DFT results

* cubic ordered MgSe0.75S0.25 (space group No. 215): r2SCAN meta-GGA volume 25.2 Å³ per atom